Computed values

When Ni2PdSn4 [C2/m] is calculated with r2SCAN, the average volume per atom is 19 Å^3/atom.
We ran r²SCAN+rVV10 on NbRhGe [P-62m] and found that its average volume per atom is 15 Å^3/atom.
When orthorhombic Zn$_{2}$In$_{3}$VO$_{9}$ (zinc indium vanadium oxide) [Cmcm] is calculated with HSE06, the average volume per atom is 12 Å^3/atom.
When Tl2CuCdInTe4 [Cm, no. 8] (non-spin-polarized) is calculated with r2SCAN, the average volume per atom is 31 Å^3/atom.